Relaxed structures from a DFT study of interstitial H near the interface of pseudomorphic In0.5Ga0.5P on GaAs(001)

They can include metastable forms and reference structures, such as a clean host or a free molecule. Learned potentials proposed many of the starting structures, and made any amorphous part.

A periodic cell (As48Ga76HIn20P48, net moment 1 μB), relaxed in r2SCAN:
193
Lattice="11.3359 0 0 0 11.3359 0 0 0 33.8213" pbc="T T T"
Ga 0.008 0.013 0.645
Ga 5.68 0.013 0.642
Ga 8.512 2.844 0.612
Ga 2.845 2.853 0.605
Ga 0.017 5.682 0.639
Ga 5.678 5.681 0.645
Ga 2.844 8.515 0.612
Ga 8.512 8.516 0.608
As 7.084 1.449 2.045
As 1.414 1.463 2.033
As 4.273 4.243 2.045
As 9.952 4.24 2.033
As 1.417 7.121 2.045
As 7.087 7.121 2.04
As 4.274 9.914 2.04
As 9.938 9.91 2.045
Ga 2.846 0.032 3.415
Ga 8.512 0.013 3.442
Ga 2.849 5.686 3.436
Ga 8.532 5.683 3.415
Ga 0.011 2.847 3.481
Ga 5.682 2.848 3.478
Ga 0.011 8.518 3.477
Ga 5.683 8.52 3.473
As 7.133 4.269 4.846
As 1.429 9.973 4.846
As 4.254 1.425 4.872
As 9.925 1.423 4.88
As 1.435 4.274 4.873
As 4.265 7.098 4.868
As 9.928 7.088 4.872
As 7.1 9.94 4.88
Ga 5.726 5.687 6.247
Ga 2.85 8.563 6.244
Ga 0.013 0.017 6.298
Ga 5.675 0.019 6.292
Ga 8.516 2.849 6.295
Ga 2.847 2.856 6.288
Ga 0.019 5.683 6.291
Ga 8.518 8.512 6.289
As 4.33 4.263 7.646
As 1.428 7.168 7.646
As 1.429 1.437 7.719
As 7.089 1.429 7.713
As 9.935 4.264 7.719
As 7.1 7.099 7.709
As 4.261 9.936 7.709
As 9.927 9.925 7.713
Ga 3.004 5.841 8.927
Ga 2.838 0.008 9.135
Ga 11.251 2.752 9.13
Ga 5.679 2.85 9.132
Ga 8.507 5.674 9.135
Ga 0.014 8.516 9.132
Ga 5.684 8.521 9.126
Ga 8.47 11.307 9.128
H 2.029 4.864 9.842
As 4.253 1.429 10.551
As 9.858 1.36 10.562
As 7.091 4.253 10.556
As 4.284 7.122 10.552
As 9.927 7.091 10.55
As 1.417 9.927 10.556
As 7.074 9.91 10.566
As 1.068 3.904 10.921
Ga 8.484 2.82 11.986
Ga 5.662 5.662 11.964
Ga 2.825 8.499 11.968
Ga 8.494 8.491 11.979
Ga 5.654 11.331 11.975
Ga 11.319 11.321 11.982
Ga 2.846 2.742 12.073
Ga 11.241 5.683 12.069
As 7.07 1.399 13.403
As 4.239 4.256 13.399
As 1.416 7.073 13.399
As 7.075 7.064 13.398
As 4.23 9.916 13.398
As 9.901 9.911 13.403
As 1.404 1.343 13.455
As 9.845 4.245 13.455
Ga 5.649 2.822 14.803
Ga 11.318 2.819 14.802
Ga 2.821 5.658 14.841
Ga 5.655 8.492 14.788
Ga 11.321 8.486 14.803
Ga 8.487 11.324 14.839
Ga 8.443 5.651 14.879
Ga 2.814 11.28 14.879
As 4.244 1.421 16.235
As 9.913 1.425 16.237
As 1.39 4.217 16.23
As 4.25 7.098 16.232
As 9.909 7.092 16.235
As 7.058 9.885 16.229
As 7.032 4.209 16.264
As 1.382 9.859 16.264
Ga 5.638 5.659 17.649
Ga 11.32 5.656 17.633
Ga 5.655 11.325 17.634
Ga 11.318 11.324 17.641
Ga 2.818 2.821 17.666
Ga 8.486 2.819 17.675
Ga 2.821 8.476 17.683
Ga 8.487 8.493 17.667
P 1.458 1.322 18.96
P 7.126 1.318 18.964
P 4.17 4.324 18.967
P 9.849 4.324 18.959
P 1.456 6.98 18.968
P 7.125 6.992 18.96
P 4.183 9.992 18.959
P 9.846 9.993 18.963
In 5.655 2.827 20.374
In 11.324 2.827 20.375
Ga 2.816 5.654 20.405
Ga 8.49 5.661 20.394
In 5.657 8.495 20.377
In 11.324 8.494 20.374
Ga 2.823 11.328 20.394
Ga 8.489 11.327 20.399
P 4.109 1.424 21.798
P 9.777 1.424 21.799
P 1.533 4.226 21.806
P 7.205 4.23 21.797
P 4.109 7.091 21.798
P 9.777 7.092 21.798
P 1.538 9.898 21.797
P 7.205 9.897 21.802
Ga 2.826 2.828 23.23
Ga 8.494 2.83 23.227
In 5.661 5.665 23.204
In 11.326 5.666 23.208
Ga 2.827 8.498 23.227
Ga 8.495 8.497 23.229
In 5.66 11.334 23.206
In 11.33 11.332 23.204
P 1.528 1.413 24.634
P 7.196 1.415 24.633
P 4.128 4.247 24.633
P 9.794 4.247 24.634
P 1.528 7.083 24.633
P 7.196 7.082 24.633
P 4.127 9.916 24.632
P 9.796 9.915 24.633
Ga 2.831 0 26.045
Ga 8.499 0 26.045
Ga 2.831 5.668 26.045
Ga 8.499 5.668 26.045
In 5.666 2.836 26.059
In 11.333 2.835 26.059
In 5.666 8.504 26.058
In 11.334 8.504 26.06
P 4.132 1.406 27.467
P 9.8 1.406 27.468
P 1.533 4.265 27.468
P 7.201 4.265 27.468
P 4.132 7.075 27.467
P 9.8 7.074 27.468
P 1.533 9.933 27.468
P 7.201 9.933 27.468
In 0.003 0.006 28.913
In 5.67 0.006 28.913
Ga 2.836 2.839 28.862
Ga 8.504 2.839 28.862
In 0.002 5.674 28.914
In 5.671 5.675 28.912
Ga 2.836 8.508 28.861
Ga 8.504 8.506 28.862
P 1.552 1.45 30.303
P 7.219 1.45 30.302
P 4.124 4.231 30.3
P 9.79 4.23 30.302
P 1.552 7.119 30.3
P 7.22 7.117 30.303
P 4.122 9.899 30.302
P 9.791 9.898 30.301
Ga 2.84 0.01 31.697
Ga 8.509 0.009 31.693
In 0.007 2.844 31.742
In 5.675 2.845 31.741
Ga 2.843 5.68 31.69
Ga 8.509 5.677 31.697
In 0.007 8.513 31.741
In 5.675 8.512 31.741
P 4.197 1.338 33.14
P 9.864 1.336 33.139
P 1.49 4.356 33.133
P 7.154 4.351 33.142
P 4.197 7.005 33.14
P 9.866 7.005 33.14
P 1.485 10.02 33.142
P 7.154 10.02 33.138

A periodic cell (As48Ga76HIn20P48, charge -1), relaxed in r2SCAN:
193
Lattice="11.3359 0 0 0 11.3359 0 0 0 33.8213" pbc="T T T"
Ga 2.841 2.844 0.622
Ga 8.51 2.845 0.629
Ga 2.842 8.513 0.629
Ga 8.51 8.513 0.626
Ga 0.008 0.011 0.661
Ga 5.676 0.01 0.661
Ga 0.007 5.679 0.661
Ga 5.675 5.678 0.661
As 7.082 1.449 2.057
As 1.416 1.452 2.054
As 4.267 4.237 2.053
As 9.938 4.241 2.059
As 1.413 7.117 2.057
As 7.082 7.118 2.055
As 4.271 9.908 2.059
As 9.938 9.908 2.055
Ga 2.843 0.015 3.456
Ga 8.511 0.01 3.456
Ga 0.012 2.846 3.497
Ga 5.673 2.843 3.495
Ga 2.84 5.675 3.454
Ga 8.509 5.682 3.458
Ga 0.007 8.514 3.498
Ga 5.679 8.512 3.499
As 4.258 1.419 4.891
As 9.927 1.42 4.882
As 1.429 4.274 4.891
As 7.091 4.271 4.882
As 4.256 7.08 4.882
As 9.922 7.091 4.89
As 1.43 9.942 4.883
As 7.101 9.937 4.89
Ga 0.017 0.019 6.314
Ga 5.673 0 6.321
Ga 2.842 2.845 6.309
Ga 8.511 2.85 6.293
Ga 5.674 5.677 6.319
Ga 11.333 5.675 6.321
Ga 2.848 8.514 6.293
Ga 8.513 8.516 6.317
As 1.43 1.436 7.721
As 7.106 1.428 7.706
As 4.259 4.26 7.732
As 9.914 4.252 7.718
As 1.424 7.112 7.706
As 7.093 7.098 7.727
As 4.251 9.915 7.718
As 9.934 9.935 7.728
Ga 5.715 2.854 9.136
Ga 2.851 5.718 9.137
Ga 8.51 5.675 9.147
Ga 5.672 8.513 9.146
Ga 2.849 0.026 9.165
Ga 8.514 0.02 9.153
Ga 0.023 2.853 9.164
Ga 0.017 8.517 9.152
As 4.366 1.383 10.52
As 1.38 4.365 10.521
As 9.922 1.435 10.569
H 1.502 1.502 10.607
As 7.087 4.278 10.576
As 4.278 7.093 10.576
As 9.917 7.108 10.56
As 1.429 9.923 10.569
As 7.103 9.917 10.56
Ga 2.446 2.446 11.579
Ga 0.014 0.016 11.993
Ga 5.717 -0.001 11.992
Ga 8.498 2.842 11.978
Ga 5.605 5.609 12.038
Ga 11.334 5.719 11.992
Ga 2.839 8.502 11.978
Ga 8.49 8.492 11.988
As 4.106 4.125 13.267
As 7.097 1.432 13.419
As 9.922 4.27 13.394
As 1.441 7.088 13.418
As 7.072 7.061 13.388
As 4.254 9.938 13.395
As 9.903 9.921 13.392
As 1.388 1.375 13.496
Ga 5.613 2.897 14.73
Ga 8.508 0.005 14.832
Ga 11.331 2.856 14.822
Ga 2.896 5.618 14.774
Ga 8.497 5.671 14.83
Ga 0.001 8.512 14.789
Ga 5.669 8.5 14.786
Ga 2.854 11.332 14.869
As 9.925 1.446 16.241
As 4.286 1.458 16.227
As 7.062 4.226 16.213
As 1.421 4.253 16.227
As 4.258 7.101 16.215
As 9.934 7.11 16.226
As 1.408 9.892 16.242
As 7.073 9.902 16.226
Ga 0.005 0.009 17.627
Ga 5.673 0.01 17.623
Ga 2.837 2.839 17.648
Ga 0.007 5.675 17.622
Ga 5.673 5.676 17.611
Ga 8.488 2.841 17.655
Ga 2.838 8.492 17.656
Ga 8.505 8.507 17.652
P 9.862 4.342 18.95
P 1.478 1.34 18.956
P 7.141 1.336 18.963
P 4.199 4.344 18.951
P 1.475 7.002 18.963
P 7.144 7.005 18.952
P 4.197 10.008 18.95
P 9.865 10.01 18.955
Ga 2.839 0.005 20.383
Ga 8.506 0.006 20.388
In 0.001 2.842 20.359
In 5.667 2.842 20.363
Ga 2.839 5.67 20.386
Ga 8.506 5.675 20.383
In 0.003 8.51 20.364
In 5.671 8.508 20.359
P 4.123 1.438 21.796
P 9.793 1.439 21.796
P 1.551 4.24 21.796
P 7.219 4.243 21.794
P 4.125 7.106 21.795
P 9.791 7.106 21.795
P 1.552 9.911 21.796
P 7.219 9.909 21.795
In 0.005 0.007 23.198
In 5.672 0.007 23.197
Ga 2.837 2.839 23.223
Ga 8.506 2.842 23.221
In 0.005 5.675 23.197
In 5.673 5.675 23.198
Ga 2.839 8.509 23.221
Ga 8.506 8.508 23.222
P 1.538 1.423 24.635
P 7.207 1.424 24.632
P 4.138 4.258 24.633
P 9.806 4.259 24.633
P 1.539 7.092 24.632
P 7.206 7.091 24.633
P 4.139 9.926 24.633
P 9.806 9.926 24.632
Ga 2.839 0.007 26.045
Ga 8.507 0.008 26.044
Ga 2.839 5.676 26.044
Ga 8.507 5.676 26.045
In 0.005 2.842 26.059
In 5.673 2.841 26.057
In 0.005 8.509 26.057
In 5.673 8.509 26.058
P 4.139 1.413 27.472
P 9.807 1.413 27.471
P 1.539 4.271 27.471
P 7.207 4.271 27.471
P 4.139 7.08 27.471
P 9.807 7.081 27.471
P 1.539 9.938 27.471
P 7.207 9.939 27.471
In 0.006 0.008 28.918
In 5.674 0.008 28.919
Ga 2.84 2.843 28.868
Ga 8.508 2.842 28.867
In 0.006 5.676 28.919
In 5.674 5.676 28.918
Ga 2.84 8.51 28.867
Ga 8.508 8.511 28.868
P 1.554 1.452 30.309
P 7.223 1.452 30.308
P 4.126 4.233 30.309
P 9.793 4.233 30.308
P 1.554 7.121 30.308
P 7.222 7.12 30.309
P 4.126 9.9 30.308
P 9.794 9.901 30.309
Ga 2.841 0.009 31.705
Ga 8.509 0.01 31.706
Ga 2.841 5.678 31.706
Ga 8.508 5.677 31.706
In 0.006 2.844 31.752
In 5.676 2.844 31.753
In 0.008 8.512 31.753
In 5.675 8.511 31.753
P 4.197 1.335 33.148
P 1.484 4.352 33.148
P 9.865 7.004 33.149
P 7.153 10.02 33.149
P 9.865 1.337 33.151
P 7.154 4.351 33.151
P 4.196 7.004 33.151
P 1.486 10.02 33.151

A periodic cell (As48Ga76HIn20P48, charge -1), relaxed in r2SCAN:
193
Lattice="11.3359 0 0 0 11.3359 0 0 0 33.8213" pbc="T T T"
Ga 2.835 2.833 0.628
Ga 8.502 2.833 0.626
Ga 2.835 8.502 0.626
Ga 8.504 8.5 0.627
Ga 0.001 -0.001 0.663
Ga 5.666 0.002 0.652
Ga 0.001 5.667 0.655
Ga 5.669 5.667 0.663
As 7.067 1.438 2.05
As 4.263 9.903 2.05
As 1.408 1.438 2.059
As 4.262 4.227 2.059
As 9.932 4.23 2.05
As 1.404 7.105 2.05
As 7.076 7.107 2.058
As 9.929 9.895 2.058
Ga 8.49 11.334 3.448
Ga 5.669 2.831 3.501
Ga 11.335 2.836 3.494
Ga 2.831 5.669 3.452
Ga 8.507 5.665 3.454
Ga 0.002 8.497 3.496
Ga 5.67 8.513 3.49
Ga 2.837 11.335 3.459
As 4.245 1.41 4.895
As 9.9 1.409 4.868
As 1.419 4.261 4.885
As 7.095 4.259 4.884
As 4.246 7.091 4.868
As 9.914 7.077 4.89
As 1.421 9.922 4.884
As 7.088 9.928 4.895
Ga 5.665 0.002 6.325
Ga 11.319 0.003 6.288
Ga 2.83 2.838 6.319
Ga 8.505 2.83 6.307
Ga 0 5.668 6.317
Ga 5.665 5.684 6.287
Ga 2.837 8.499 6.307
Ga 8.504 8.5 6.318
As 1.385 1.408 7.688
As 7.11 1.402 7.731
As 9.918 4.247 7.727
As 4.263 4.281 7.689
As 1.418 7.088 7.727
As 7.087 7.079 7.722
As 4.268 9.892 7.731
As 9.927 9.915 7.722
Ga 0.005 2.822 9.141
Ga 5.721 2.887 9.094
Ga 2.846 5.662 9.141
Ga 2.781 11.282 9.094
Ga 8.508 5.669 9.151
Ga 5.703 8.497 9.166
Ga 11.334 8.495 9.15
Ga 8.507 11.3 9.167
H 2.966 2.699 9.38
As 3.978 1.692 10.301
As 1.413 4.253 10.542
As 9.919 1.416 10.566
As 7.109 4.244 10.579
As 4.254 7.088 10.566
As 9.918 7.088 10.571
As 1.421 9.892 10.578
As 7.076 9.925 10.595
Ga 5.526 0.148 11.793
Ga 0.005 -0.001 11.976
Ga 8.501 2.81 12.021
Ga 0.003 5.665 11.954
Ga 5.669 5.663 11.976
Ga 2.857 8.504 12.02
Ga 8.498 8.506 11.971
Ga 2.784 2.884 12.056
As 1.418 1.391 13.43
As 7.067 1.362 13.377
As 4.265 4.263 13.431
As 9.925 4.261 13.4
As 1.422 7.066 13.4
As 7.093 7.074 13.397
As 9.918 9.925 13.398
As 4.291 9.953 13.376
Ga 8.501 0.012 14.824
Ga 5.702 2.809 14.787
Ga 11.331 2.828 14.805
Ga 2.841 5.674 14.849
Ga 8.504 5.661 14.831
Ga 0.007 8.501 14.787
Ga 5.659 8.506 14.778
Ga 2.859 11.302 14.83
As 4.27 1.433 16.227
As 9.935 1.432 16.245
As 1.411 4.223 16.234
As 7.08 4.222 16.235
As 4.273 7.106 16.242
As 9.935 7.105 16.227
As 1.411 9.89 16.235
As 7.079 9.891 16.222
Ga 0.004 5.665 17.624
Ga 5.671 5.658 17.629
Ga 0.012 11.334 17.63
Ga 5.675 11.329 17.62
Ga 2.844 2.825 17.66
Ga 8.508 2.83 17.665
Ga 2.84 8.497 17.664
Ga 8.504 8.5 17.654
P 1.484 1.327 18.965
P 7.145 1.325 18.96
P 4.2 4.328 18.964
P 9.869 4.334 18.961
P 1.477 6.994 18.96
P 7.147 6.995 18.957
P 4.202 10.001 18.96
P 9.868 10 18.957
In 0.007 2.83 20.366
In 5.673 2.826 20.37
Ga 2.838 5.662 20.391
Ga 8.507 5.666 20.39
In 0.003 8.498 20.366
In 5.674 8.497 20.365
Ga 2.843 11.332 20.393
Ga 8.507 11.331 20.388
P 4.126 1.427 21.804
P 9.793 1.428 21.798
P 1.552 4.232 21.801
P 7.221 4.232 21.799
P 4.125 7.096 21.798
P 9.793 7.097 21.8
P 1.552 9.9 21.799
P 7.22 9.899 21.799
Ga 2.838 2.83 23.228
Ga 8.507 2.83 23.225
In 0.004 5.664 23.202
In 5.672 5.664 23.201
Ga 2.838 8.498 23.225
Ga 8.506 8.498 23.227
In 0.005 11.332 23.2
In 5.674 11.33 23.203
P 1.537 1.413 24.636
P 7.207 1.414 24.636
P 4.138 4.248 24.636
P 9.805 4.248 24.636
P 1.538 7.082 24.635
P 7.205 7.082 24.636
P 4.137 9.915 24.636
P 9.806 9.916 24.636
Ga 2.837 5.665 26.047
Ga 8.505 5.665 26.047
Ga 2.838 11.333 26.047
Ga 8.506 11.333 26.047
In 0.003 2.831 26.061
In 5.672 2.831 26.061
In 0.004 8.499 26.061
In 5.671 8.499 26.061
P 4.137 1.402 27.473
P 9.804 1.403 27.473
P 1.537 4.261 27.473
P 7.205 4.26 27.473
P 4.136 7.071 27.473
P 9.805 7.07 27.473
P 1.537 9.928 27.473
P 7.205 9.929 27.473
Ga 2.836 2.832 28.868
Ga 8.504 2.832 28.869
In 0.002 5.666 28.921
In 5.67 5.666 28.919
Ga 2.836 8.5 28.869
Ga 8.504 8.5 28.869
In 0.002 11.333 28.919
In 5.67 11.334 28.921
P 1.549 1.442 30.307
P 7.218 1.442 30.31
P 4.121 4.223 30.308
P 9.789 4.222 30.31
P 1.55 7.11 30.31
P 7.217 7.11 30.308
P 4.121 9.89 30.31
P 9.79 9.891 30.309
Ga 2.833 -0.001 31.705
Ga 2.837 5.666 31.707
Ga 8.502 5.667 31.706
Ga 8.504 11.334 31.707
In 0.002 2.831 31.754
In 5.669 2.835 31.753
In 0.002 8.501 31.754
In 5.67 8.5 31.754
P 4.188 1.328 33.145
P 1.481 4.339 33.149
P 9.858 6.994 33.148
P 7.148 10.008 33.149
P 9.858 1.325 33.151
P 7.146 4.342 33.15
P 4.191 6.993 33.151
P 1.479 10.01 33.15

A periodic cell (As48Ga76HIn20P48, charge -1), relaxed in r2SCAN:
193
Lattice="11.3359 0 0 0 11.3359 0 0 0 33.8213" pbc="T T T"
Ga 2.829 2.836 0.629
Ga 8.499 2.835 0.627
Ga 2.83 8.502 0.627
Ga 8.497 8.504 0.628
Ga 5.663 0.002 0.656
Ga 11.332 0.001 0.664
Ga -0.001 5.666 0.653
Ga 5.664 5.669 0.664
As 1.402 1.441 2.059
As 7.068 1.439 2.051
As 4.257 4.23 2.059
As 9.933 4.23 2.051
As 1.402 7.101 2.051
As 7.071 7.109 2.059
As 4.26 9.899 2.051
As 9.925 9.897 2.059
Ga 8.51 5.67 3.449
Ga 2.833 -0.001 3.453
Ga 8.494 0.003 3.455
Ga 5.665 2.832 3.495
Ga 11.332 2.837 3.502
Ga 2.828 5.669 3.46
Ga 5.662 8.507 3.496
Ga 11.33 8.491 3.49
As 4.244 1.407 4.886
As 9.906 1.41 4.885
As 1.42 4.258 4.896
As 7.1 4.259 4.869
As 4.243 7.082 4.885
As 9.912 7.076 4.896
As 1.419 9.913 4.869
As 7.086 9.928 4.89
Ga 5.664 0.001 6.317
Ga 2.834 2.83 6.32
Ga 8.495 2.838 6.308
Ga -0.001 5.665 6.327
Ga 5.681 5.666 6.288
Ga 2.827 8.505 6.308
Ga 8.497 8.504 6.319
Ga 11.335 11.32 6.288
As 1.401 1.387 7.69
As 7.082 1.421 7.727
As 4.281 4.26 7.689
As 9.89 4.266 7.733
As 1.397 7.112 7.732
As 7.073 7.09 7.723
As 4.246 9.916 7.727
As 9.913 9.926 7.722
Ga 2.818 0.005 9.142
Ga 5.66 2.846 9.142
Ga 11.278 2.78 9.095
Ga 2.884 5.721 9.095
Ga 8.493 5.704 9.168
Ga 5.666 8.509 9.151
Ga 11.296 8.507 9.167
Ga 8.492 11.335 9.151
H 2.697 2.97 9.382
As 1.686 3.975 10.301
As 4.252 1.415 10.543
As 9.89 1.424 10.58
As 7.081 4.252 10.567
As 4.243 7.113 10.579
As 9.924 7.079 10.596
As 1.409 9.916 10.567
As 7.082 9.916 10.571
Ga 0.141 5.521 11.792
Ga 5.662 0.003 11.955
Ga 11.331 0.005 11.976
Ga 8.5 2.859 12.022
Ga 5.659 5.67 11.976
Ga 2.807 8.501 12.021
Ga 8.502 8.499 11.972
Ga 2.88 2.783 12.055
As 1.398 1.405 13.431
As 7.075 1.409 13.401
As 4.245 4.278 13.43
As 9.934 4.308 13.377
As 1.373 7.053 13.377
As 7.082 7.08 13.399
As 4.242 9.94 13.401
As 9.907 9.931 13.399
Ga 8.496 0.009 14.832
Ga 5.669 2.841 14.805
Ga 11.298 2.861 14.787
Ga 2.805 5.704 14.831
Ga 8.5 5.657 14.825
Ga 0.006 8.5 14.78
Ga 5.657 8.505 14.787
Ga 2.823 11.331 14.849
As 4.253 1.446 16.235
As 9.921 1.448 16.236
As 1.394 4.236 16.227
As 7.064 4.237 16.245
As 4.253 7.116 16.236
As 9.921 7.114 16.223
As 1.391 9.899 16.243
As 7.065 9.901 16.227
Ga 5.66 0.004 17.625
Ga 11.329 0.012 17.63
Ga 5.653 5.672 17.631
Ga 11.325 5.676 17.621
Ga 2.821 2.844 17.66
Ga 8.492 2.84 17.666
Ga 2.825 8.509 17.665
Ga 8.496 8.505 17.655
P 1.465 1.342 18.965
P 7.131 1.336 18.962
P 4.181 4.343 18.965
P 9.856 4.344 18.96
P 1.462 7.004 18.96
P 7.132 7.005 18.957
P 4.188 10.011 18.961
P 9.854 10.011 18.958
Ga 2.827 0.008 20.392
Ga 8.493 0.004 20.391
In 5.658 2.84 20.367
In 11.327 2.844 20.37
Ga 2.821 5.674 20.394
Ga 8.493 5.675 20.389
In 5.661 8.507 20.367
In 11.326 8.509 20.366
P 4.113 1.438 21.802
P 9.78 1.437 21.799
P 1.538 4.242 21.805
P 7.207 4.241 21.799
P 4.112 7.106 21.799
P 9.78 7.106 21.8
P 1.54 9.91 21.799
P 7.208 9.909 21.801
In 5.661 0.005 23.203
In 11.328 0.005 23.201
Ga 2.826 2.839 23.229
Ga 8.494 2.839 23.226
In 5.66 5.673 23.201
In 11.326 5.675 23.204
Ga 2.826 8.508 23.226
Ga 8.494 8.507 23.227
P 1.527 1.421 24.637
P 7.195 1.421 24.637
P 4.127 4.256 24.637
P 9.794 4.255 24.637
P 1.527 7.09 24.637
P 7.195 7.089 24.637
P 4.127 9.924 24.636
P 9.795 9.924 24.637
Ga 2.827 0.004 26.048
Ga 8.495 0.004 26.048
Ga 2.827 5.673 26.048
Ga 8.495 5.672 26.049
In 5.661 2.838 26.062
In 11.329 2.839 26.062
In 5.661 8.506 26.062
In 11.329 8.507 26.062
P 4.128 1.408 27.474
P 9.796 1.409 27.474
P 1.528 4.267 27.474
P 7.196 4.266 27.474
P 4.128 7.077 27.474
P 9.796 7.076 27.474
P 1.528 9.934 27.474
P 7.196 9.935 27.474
In 5.662 0.003 28.922
In 11.33 0.003 28.92
Ga 2.828 2.837 28.869
Ga 8.496 2.837 28.87
In 5.662 5.672 28.92
In 11.33 5.671 28.922
Ga 2.828 8.505 28.87
Ga 8.496 8.505 28.869
P 1.543 1.445 30.309
P 7.211 1.447 30.311
P 4.116 4.226 30.308
P 9.782 4.227 30.311
P 1.543 7.114 30.311
P 7.211 7.114 30.31
P 4.114 9.895 30.311
P 9.783 9.895 30.309
Ga 2.828 0.003 31.708
Ga 8.498 0.002 31.707
Ga 2.831 5.67 31.706
Ga 8.496 5.671 31.708
In 5.663 2.838 31.755
In 11.331 2.834 31.753
In 5.663 8.503 31.755
In 11.331 8.505 31.755
P 4.184 1.33 33.15
P 1.477 4.341 33.146
P 7.142 10.011 33.149
P 9.854 1.327 33.151
P 7.142 4.344 33.152
P 4.186 6.994 33.151
P 9.853 6.996 33.15
P 1.474 10.012 33.152

A periodic cell (As48Ga76HIn20P48, net moment 1 μB), relaxed in r2SCAN:
193
Lattice="11.3359 0 0 0 11.3359 0 0 0 33.8213" pbc="T T T"
Ga 2.827 2.838 0.62
Ga 8.496 2.836 0.621
Ga 11.333 5.668 0.649
Ga 2.829 8.505 0.621
Ga 8.496 8.505 0.62
Ga 5.662 0.003 0.651
Ga 11.33 0.003 0.656
Ga 5.662 5.671 0.656
As 9.928 4.232 2.049
As 1.4 7.106 2.049
As 1.399 1.444 2.054
As 7.065 1.441 2.052
As 4.254 4.233 2.055
As 7.069 7.111 2.054
As 4.257 9.903 2.052
As 9.922 9.9 2.054
Ga 2.83 0.007 3.445
Ga 8.492 0.003 3.446
Ga 2.828 5.673 3.449
Ga 8.504 5.672 3.44
Ga 5.658 2.835 3.487
Ga 11.328 2.838 3.491
Ga 5.662 8.509 3.488
Ga 11.329 8.498 3.482
As 4.237 1.416 4.889
As 9.904 1.41 4.883
As 1.415 4.263 4.886
As 7.092 4.261 4.867
As 4.242 7.084 4.883
As 9.908 7.08 4.886
As 1.417 9.922 4.867
As 7.082 9.932 4.887
Ga 5.66 0.006 6.306
Ga 2.824 2.842 6.31
Ga 8.485 2.834 6.294
Ga 5.679 5.671 6.282
Ga 11.331 5.671 6.304
Ga 2.832 8.517 6.293
Ga 8.495 8.506 6.302
Ga 11.33 11.322 6.282
As 1.39 1.402 7.698
As 7.07 1.426 7.725
As 4.266 4.273 7.698
As 9.887 4.265 7.711
As 1.399 7.116 7.71
As 7.073 7.094 7.717
As 4.241 9.93 7.725
As 9.909 9.926 7.717
Ga 2.821 0.015 9.145
Ga 8.486 0 9.137
Ga 5.65 2.845 9.144
Ga 11.256 2.792 9.093
Ga 2.874 5.746 9.093
Ga 8.483 5.681 9.143
Ga 5.665 8.515 9.136
Ga 11.32 8.518 9.142
H 2.538 3.129 9.496
As 1.583 4.081 10.39
As 4.263 1.405 10.576
As 9.893 1.411 10.572
As 7.078 4.251 10.561
As 4.258 7.111 10.571
As 9.918 7.085 10.554
As 1.412 9.921 10.561
As 7.09 9.908 10.561
Ga 8.489 2.838 11.992
Ga 0.006 5.658 11.96
Ga 5.667 5.669 11.976
Ga 2.828 8.512 11.992
Ga 8.505 8.496 11.981
Ga 5.68 11.321 11.973
Ga 11.332 11.334 11.976
Ga 2.878 2.787 12.065
As 1.406 1.393 13.424
As 7.085 1.404 13.402
As 4.258 4.272 13.424
As 9.914 4.258 13.395
As 1.422 7.072 13.395
As 7.089 7.075 13.397
As 4.248 9.929 13.402
As 9.913 9.925 13.397
Ga 8.502 -0.001 14.839
Ga 5.675 2.83 14.807
Ga 11.324 2.837 14.804
Ga 2.829 5.677 14.849
Ga 8.499 5.665 14.838
Ga 0 8.5 14.793
Ga 5.666 8.499 14.794
Ga 2.834 11.326 14.852
As 4.26 1.439 16.235
As 9.926 1.437 16.236
As 1.402 4.229 16.233
As 7.074 4.227 16.239
As 4.263 7.109 16.236
As 9.929 7.106 16.227
As 1.402 9.891 16.239
As 7.071 9.895 16.229
Ga 11.335 0 17.635
Ga 5.665 5.666 17.635
Ga 11.333 5.668 17.632
Ga 5.667 11.334 17.633
Ga 2.831 2.834 17.668
Ga 8.501 2.832 17.672
Ga 2.833 8.5 17.672
Ga 8.5 8.501 17.663
P 1.47 1.333 18.96
P 7.138 1.33 18.96
P 4.191 4.335 18.96
P 9.862 4.336 18.96
P 1.47 6.998 18.96
P 7.139 7 18.957
P 4.194 10.004 18.96
P 9.86 10.002 18.957
Ga 2.832 0 20.395
In 5.665 2.833 20.375
In 11.334 2.834 20.376
Ga 2.83 5.667 20.396
Ga 8.499 5.668 20.395
In 5.667 8.501 20.374
In 11.333 8.501 20.374
Ga 8.499 11.334 20.395
P 4.117 1.431 21.8
P 9.785 1.431 21.798
P 1.545 4.237 21.8
P 7.213 4.237 21.798
P 4.117 7.099 21.798
P 9.785 7.099 21.799
P 1.545 9.905 21.798
P 7.213 9.904 21.799
In 5.665 0 23.206
In 11.333 0 23.206
Ga 2.831 2.834 23.23
Ga 8.498 2.834 23.228
In 5.665 5.668 23.206
In 11.332 5.668 23.206
Ga 2.831 8.502 23.228
Ga 8.499 8.502 23.229
P 1.53 1.418 24.635
P 7.199 1.418 24.635
P 4.13 4.251 24.635
P 9.798 4.251 24.635
P 1.531 7.086 24.635
P 7.198 7.086 24.635
P 4.13 9.919 24.635
P 9.798 9.919 24.635
Ga 2.83 0.001 26.048
Ga 8.498 0.001 26.048
Ga 2.83 5.669 26.048
Ga 8.498 5.669 26.048
In 5.664 2.834 26.062
In 11.332 2.835 26.062
In 5.664 8.503 26.062
In 11.332 8.502 26.062
P 4.13 1.406 27.472
P 9.797 1.406 27.472
P 1.53 4.265 27.472
P 7.198 4.264 27.472
P 4.129 7.074 27.472
P 9.798 7.074 27.472
P 1.53 9.932 27.472
P 7.198 9.933 27.472
In 5.664 0.001 28.919
In 11.332 0.001 28.918
Ga 2.829 2.835 28.867
Ga 8.497 2.836 28.868
In 5.664 5.669 28.918
In 11.332 5.669 28.919
Ga 2.829 8.504 28.867
Ga 8.498 8.503 28.867
P 1.543 1.445 30.308
P 7.211 1.446 30.309
P 4.115 4.227 30.308
P 9.782 4.226 30.309
P 1.544 7.114 30.309
P 7.211 7.113 30.308
P 4.114 9.895 30.309
P 9.783 9.894 30.308
Ga 2.828 0.002 31.703
Ga 8.497 0.002 31.703
In 5.663 2.837 31.75
In 11.33 2.834 31.748
Ga 2.83 5.67 31.702
Ga 8.496 5.67 31.703
In 5.663 8.503 31.749
In 11.331 8.504 31.75
P 4.183 1.33 33.149
P 9.852 1.329 33.15
P 1.474 4.343 33.145
P 4.184 6.997 33.15
P 9.852 6.997 33.148
P 7.141 10.012 33.147
P 7.141 4.344 33.15
P 1.473 10.012 33.15
